PBE+D3(BJ) run on hexagonal WSTe (P-6m2) finished: density = 9.299 g/cm³, mean distance to the closest neighbouring atom = 2.570 angstrom, a = 3.308 angstrom, length of lattice vector c = 12.95 angstrom, mean bond length between the W site and its 6 nearest neighbours = 2.570 angstrom
PBE+D3(BJ) run on hexagonal tin molybdenum sulfide SnMoS4 (P-6m2), +4.5% [0001] uniaxial strain finished: a = 3.363 angstrom, length of lattice vector c = 12.41 angstrom, density = 4.682 g/cm³, mean distance to the closest neighbouring atom = 2.502 angstrom, minimum first-shell coordination distance d_min of Mo = 2.457 angstrom, maximum distance from Mo to its first-shell neighbors = 2.457 angstrom
HSE06@PBE run on tetragonal lanthanum yttrium aluminum oxide LaYAl2O6 (I-42m), pressure: 1.5 GPa finished: calculated band gap = 5.5 eV
r²SCAN run on FePtNi6 (Cmcm) finished: calculated band gap = 0.0 eV